Calculated properties

compound, case, functional, remark, result
MoO(acac)2(OH) adsorbed on Mo(110), acac: acetylacetonate, rev-vdW-DF2, "this method missed its lab check; some starts fell apart, so it may be short-lived", "reaction energy to form it from solid molybdenum and gaseous CH4, H2O and H2 3.72 eV"
"P42/nmc tetragonal HfO2, Ba on 3.12% of cation sites, compensating O vacancies on 1.56% of O sites", "in-plane lattice fixed to the polar phase's (001) plane at -2% biaxial strain, most stable orientation of this phase, one Hf31BaO63 special quasirandom structure", DFT (LDA), "not checked against measurements; the tetragonal cell is distorted, and is tetragonal only on average", minimum pseudocubic lattice parameter 4.879 Å; b_pc (a_pc ≤ b_pc ≤ c_pc) 5.098 Å; longest pseudocubic lattice constant 5.118 Å
clean W(110) surface, "surface W atom (bonded to 10 W, and to F of the adsorbate; level with the adsorbate-free surface's top heavy atom; one of 4 alike) beside the adsorbed product of the step MoF6 → MoF5* + F*, 0.88 nm⁻² coverage", r2SCAN ΔSCF on r2SCAN+rVV10 geometries, "its lab check passed, but had no case like this; the product may have lower forms", "W 4f7/2 core-level binding energy (CLBE, Fermi-level reference, aligned to one measured peak) 31.42 eV; W 4f7/2 CLS relative to the substrate component 0.03 eV; initial-state W 4f7/2 chemical shift referenced to the substrate signal 0.22 eV; W 4f7/2 final-state shift vs. the substrate line -0.19 eV"
an interstitial O2 molecule in amorphous In-Zn oxide (In:Zn = 2:1), "at a site beside a void where it rests at charge 0 as a triplet O2 molecule, with O bonded to Zn at 2.20 Å, and O bonded to Zn at 2.22 Å", DD-PBE0, "a learned potential made the glass; not checked against measurements, and a related check on crystals missed; one site in one model; includes a lasting rearrangement of the glass", defect correlation energy U_eff 0.05 eV
"fluorine incorporated in place of oxygen in an amorphous oxide of In, Ga and Zn in the atomic ratio 2:1:3", O site originally coordinated by Zn (1.89 Å) and two In (2.05 and 2.12 Å), DFT-r2SCAN, a learned potential made the glass; not checked against measurements; one site in one model; in a larger cell the conduction band may take its electrons; includes a lasting rearrangement of the glass, E_CBM - E(+/−) -1.21 eV
amorphous phase of AlN, "one Kr atom, TS geometry at one supercell's bottleneck, centred 0.85 Å from the nearest atom of the empty host, with a closest Kr–N contact of 2.60 Å", r2SCAN+rVV10, a learned potential made the glass; bonds of the glass change; the gas only turns or shifts at the saddle; a lower path may be missing, highest harmonic eigenfrequency of the guest with the glass immobilised 230 1/cm; 2nd highest harmonic frequency of the guest (host atoms fixed) 200 1/cm
"Si0.5Ge0.5(100)-(2×1), with one H on each dimer atom", "etch step (*Ge)GeH3 + H(g) → *Ge• + GeH4(g) (H• breaking the last Ge-Ge back bond; once the site has reacted with 2 H2), 1.22 nm² cell", r2SCAN+rVV10, one random arrangement of the alloy, zero-point contribution to the reaction energy with reactants and products both at infinite separation 0.16 eV
zirconium-doped wurtzite Al0.75Sc0.25N (6.25% of the cation sites) with 2.08% compensating cation vacancies, "(0001)-oriented film at +1% biaxial strain, single Al32Sc12Zr3N48 special quasirandom structure", DFT (LDA), the same calculation in r2SCAN+rVV10 missed its lab check, ε_∞ perpendicular to c 5.46; ε∞ (E ∥ c) 5.86
amorphous Si4O5N2 with one added Ru atom, "defect charge 0, ensemble average over cells", DFT-r2SCAN, a learned potential made the glass, "QTAIM charge of Ru at the start of migration 0.16 e; total spin moment at the initial state (IS) of the hop 2 μB; closest-atom distance from Ru at the starting site for migration 1.98 Å; E_strain(IS) of the amorphous host, migration 2.80 eV"
rhombohedral LaAlO3, "Sn_Al, in the q = +1 charge state", DFT-r2SCAN, -, "6-atom average of the O net atomic charge (Bader) at 2.0 Å from the defect center -1.46 e; 8-atom average of the La net atomic charge (Bader) at 3.4 Å from the defect center 2.15 e; Al Bader charge (one atom, 3.8 Å from the defect center) 2.52 e; Al Bader charge (one atom, 5.4 Å from the defect center) 2.52 e"
[Sn(NH2OH)(OH)4(H2O)](aq), "distorted octahedral, singlet, ligand bound by 1 amine N, protonated at O on N; ligand, in any protonation state: hydroxylamine", ωB97M-V/SMD//B3LYP-D4 with no outer waters, -, partial charge on Sn from IAO population analysis 1.93 e; IAO charge on the NH2OH ligand 0.16 e; mean IAO partial charge on the OH ligands -0.56 e; net charge on the water ligand from IAO population analysis 0.16 e; highest IAO charge on any H atom 0.437 e
half-Heusler MgNiSb, -, RPBE + Boltzmann transport with electron-phonon scattering, the same calculation in r2SCAN missed its lab check on Hall coefficients for a constant mean free path, "normal Hall coefficient at 295 K (low field, negative for n-type conduction) 1.84 ×10⁻¹⁰ m³/C; Hall mobility limited by electron-phonon scattering at T = 295 K 19 cm² V⁻¹ s⁻¹"
a-Si3N4 with 4.3 NH2/nm² and 4.3 NH/nm², "reaction [CHO2]* + HfCl4 → Cl* + [CHO2]HfCl3 at a full inhibitor layer of HCOOH (bound by HCOOH + NH2* → CHO2* + NH3; 4.3 per nm²), less one molecule per cell,, 10 Pa gas pressure, 1.16 nm² cell", transition-state theory on HSE06-D3(BJ)//r2SCAN+rVV10, not checked against measurements; an unconfirmed saddle; its edge-sharing tetrahedra may be unusually reactive; one patch of a glass that a learned potential made; the slab has a lower form; with estimated vibrations, "activation energy of the reaction from the adsorbed state, from the local Arrhenius slope at 250 °C 1.28 eV; log10 of the first-order rate constant for reaction of the adsorbed species, in s⁻¹, at 250 °C 0.8; log10 of the reverse rate constant in s⁻¹ at 250 °C 6.0; log10 of the reactive sticking coefficient at 250 °C -2.1"
amorphous InGaZnO4 of low density (4.75 g/cm³), "In atom (bonded to 5 O at 2.03 to 2.23 Å), defect-free, quenched sample 2", r2SCAN with semicore states, "such values missed their lab check, which had only other elements; a learned potential made the glass", quadrupole coupling constant C_Q of ¹¹⁵In 452 MHz
the reaction ZnCl2* → ZnCl* + Cl* on Ni(111), -, harmonic transition-state theory on rev-vdW-DF2, this method missed its lab check on barriers, "base-10 logarithm of the forward reaction rate constant in s⁻¹ at 200 °C 11.8; base-10 logarithm of the forward reaction rate constant in s⁻¹ at 300 °C 11.9; base-10 logarithm of the forward reaction rate constant in s⁻¹ at 400 °C 12.0; log10 of the reverse rate coefficient in s⁻¹ per surface site at 300 °C, for unit coverages of the reacting species 7.8; log10 γ at 300 °C, γ = reaction probability per gas-surface collision 0.0"
gas-phase dissociative electron attachment e⁻ + AlHMeCl → AlMeCl⁻ + H, -, r2SCAN-D4//ωB97X-D3(BJ), not checked against measurements, thermochemical threshold E_th(0 K) 2.08 eV
O_3≡Si• defect near the SiO2/Si(110) interface (model 2), "3.5 Å into the amorphous SiO2 from interface 1, total charge 0, reaction: Si• + H2 → Si-H + H", HISS + transition-state theory with a kT/h prefactor, one path at one site in one model; the same calculation in HSE06 missed its lab check, "log10(k_forward [s⁻¹]), ZPE included, at 125 °C 6.2; log10(k_forward [s⁻¹]), ZPE included, at 400 °C 9.1; zero-point-corrected log10 of the reverse reaction rate in s⁻¹ at 125 °C 9.2; zero-point-corrected log10 of the reverse reaction rate in s⁻¹ at 400 °C 11.0"
amorphous Al2O3 surface bearing 7.2 OH groups per nm², "reaction Zr(NMe2)4 → Zr(NMe2)3* + NMe2* (Zr(NMe2)4 = tetrakis(dimethylamido)zirconium), 10 Pa gas pressure, 1.11 nm² cell", transition-state theory on optB88-vdW//r2SCAN+rVV10, r2SCAN+rVV10 missed its lab check on sticking probabilities; crowded by its periodic images; includes a surface proton's move; one patch of a glass that a learned potential made; other bonds change too; the saddle may be that of another motion; the slab has a lower form; with estimated vibrations, "log10 of the first-order rate constant for reaction of the adsorbed species, in s⁻¹, at 250 °C 2.8"
gaseous SiCl2Br2, name: dibromodichlorosilane, B2GP-PLYP-D3(BJ)//ωB97X-D3(BJ), -, vertical ionization energy 10.86 eV; first adiabatic ionization energy 10.43 eV
pair of neutral Rb and I atoms in vacuum, "different orbitals for different spins, lowest state found", scalar-relativistic r2SCAN, -, expectation value of the total spin-squared operator S² at r = 1.3 Å 2.00; expectation value of the total spin-squared operator S² at r = 1.4 Å 2.00; expectation value of the total spin-squared operator S² at r = 1.5 Å 0.00; expectation value of the total spin-squared operator S² at r = 1.6 Å 0.00; expectation value of the total spin-squared operator S² at r = 1.8 Å 0.00; expectation value of the total spin-squared operator S² at r = 2 Å 0.00
amorphous Ga-Zn oxide (Ga:Zn = 5:1), "O atom (bonded to 2 Ga and 2 Zn; 3.44 Å from the defect) at an O vacancy holding one H (charge -1; as H on metal; the missing O was bonded to 3 Ga; nearest metals Ga at 1.3 Å, Ga at 2.0 Å, Ga at 2.4 Å, Ga at 3.0 Å and Ga at 3.5 Å)", LAK on r2SCAN geometries, "such values missed their lab check; a learned potential made the glass; metals trap two of the electrons, and in HSE06 such forms are almost never as stable as charge +1", ¹⁷O quadrupolar coupling constant C_Q -3.31 MHz
reaction in water of the OH⁻ anion with the silicon nitride model compound Si(NH2)2(OH)-NHSiH3 to break the Si–N bond, "3 extra explicit H2O, [etchant] = 1 M, associative pathway", r2SCAN-D4/SMD//B3LYP-D4, "this method missed its lab check; in ωB97M-V/SMD it lies below a neighboring minimum, so is no barrier from that side", free energy of the third transition state (Si-N bond breaking) with respect to the isolated reactants at 25 °C 50.0 kJ/mol
the aqueous cleavage of the Si-O bond of Si(OH)3-OZr(OH)3 (a cluster model of a silicate of Zr) by HF with H3O⁺, "3 further explicit waters, etchant at 1 mol/L, its parts already together, associative path", r2SCAN-D4/SMD//B3LYP-D4, "this method missed its lab check; includes the metal's uptake of water; the metal may hold too few waters; forms with a further bridge, which can be much lower, were left out", "Gibbs free energy of the reactant complex relative to the separated reactants at 25 °C -78.4 kJ/mol; ΔG‡(TS1) vs. separated reactants (Si–F formation, 25 °C) -37.2 kJ/mol; Gibbs free energy at 25 °C of adduct intermediate Int1 referenced to the infinitely separated reactants -47.0 kJ/mol; ΔG(separated reactants → TS2) at 25 °C with 3 H transfers in TS2 -36.0 kJ/mol; G_rel of intermediate 2 (adduct, 25 °C, reference: reactants at infinite separation) -56.5 kJ/mol; free energy of the third transition state (Si-O bond breaking) with respect to the isolated reactants at 25 °C -33.5 kJ/mol"
gaseous diiodosilane (SiH2I2), "I atom (bonded to Si; one of 2 alike), gas phase, single molecule", RPBE ΔSCF on r2SCAN+rVV10 geometries, -, "I 3d5/2 BE (vs. E_vac, one-point calibration to experiment) 626.59 eV; I 3d5/2 binding energy shift relative to I bonded to H in gas-phase HI -0.97 eV"
bare Ru(0001), "C atom (bonded to 2 H, and to 3 Ru of the surface) of intact adsorbed CH2, coverage 0.99 per nm²", PBEsol ΔSCF on r2SCAN+rVV10 geometries, -, "C 1s core-level binding energy (CLBE, Fermi-level reference, aligned to one measured peak) 283.71 eV"
OH⁻-induced splitting of GeH2(SiH3)-SiH3 (SiGe model cluster) at its Ge–Si bond under aqueous conditions, "3 more waters included explicitly, 1 mol dm⁻³ etchant, proceeds directly with no adduct", ωB97M-V/C-PCM//B3LYP-D4, "this method missed its lab check; no saddle was found, so a constrained structure stands in for it", "Gibbs free energy of the first transition state (Ge–O formation, Ge–Si cleavage and H transfer) relative to the separated reactants at 25 °C 116.8 kJ/mol"
the reaction CH3N* → CH3* + N* on Ni/Si-terminated NiSi(111), -, optB88-vdW//rev-vdW-DF2, not checked against measurements, "energy change of the surface reaction, each species adsorbed on its own -0.48 eV"
"Pca2₁ Hf0.5Zr0.5O2 with 3.12% Sr on cation sites, compensated by vacancies on 1.56% of O sites", "(111)-oriented film at 0% biaxial strain, single Zr16Hf15SrO63 special quasirandom structure", DFT-r2SCAN, not checked against measurements, "mean static relative permittivity at constant strain 23.9; through-thickness static dielectric constant at fixed strain 24.2; average high-frequency dielectric constant ε_∞ 4.82; κ along the long axis a (static, fixed strain) 20.8; static dielectric tensor component ε_22 at constant strain 25.3; static dielectric constant along the polar c axis at fixed strain 25.5"
HfO2:Ca (3.12 cat%) in the monoclinic P21/c phase with compensating V_O on 1.56% of sites, "in-plane lattice fixed to the polar phase's (111) plane at +3% biaxial strain, most stable orientation of this phase, one Hf31CaO63 special quasirandom structure", r2SCAN+rVV10, not checked against measurements, "mean static relative permittivity at constant strain 18.3; out-of-plane static dielectric constant (constant strain, long axis ~55° and twofold axis ~55° from the film normal, normal inside the obtuse angle) 18.8; average high-frequency dielectric constant ε_∞ 4.63; lowest eigenvalue of the clamped static dielectric tensor 15.1; middle eigenvalue of the static dielectric tensor at fixed strain 19.2; greatest principal value of the static relative permittivity tensor at zero strain change 20.5"
MoO2Cl* → MoOCl* + O* on the Si-terminated tetragonal MoSi2(112) surface, -, harmonic transition-state theory on rev-vdW-DF2, this method missed its lab check on barriers; the saddle has no imaginary mode on a rigid slab, "log10 of the reverse rate coefficient in s⁻¹ per surface site at 300 °C, for unit coverages of the reacting species 4.1"
interstitial molecular N2 in amorphous indium gallium oxide (In:Ga = 1:5), "site next to a void, relaxing at q = 0 to an N2 molecule with no N–metal bonds, Fermi level at the CBM, referenced to gas-phase N2", DFT-HSE06, a learned potential made the glass; not checked against measurements; without dispersion; one site in one model, charged-state formation energy (q = 0) 0.84 eV
V_O in amorphous In-Ga-O (In:Ga = 3:1 at. ratio), "E_F at the CBM, referenced to ½O2", DFT-HSE06, "a learned potential made the glass; not checked against measurements; some of its traps are shallow in r2SCAN, and may ionise in a larger cell", "standard deviation of the formation energy over sites, charge state 0 0.41 eV"